{"formula": "infinite-layer SrCuO2", "xc": "r2SCAN", "bulk modulus [GPa]": 124}